First-principles data

Formula & System & Method & Remark & Migration barrier over 10 Å from the lowest-energy site [eV] \\
\hline
interstitially incorporated Y in amorphous Si3N4 & net charge +1, mean of the cells & DD-PBE0 on r2SCAN geometries & not checked against measurements; a learned potential made the glass; the guest binds to a flaw of the glass in some cells; a lower path may be missing & 5.76 \\
interstitially incorporated Na in amorphous Na2Si2O5 & net charge +1, mean of the cells & DD-PBE0 on r2SCAN geometries & not checked against measurements; a learned potential made the glass & 0.90 \\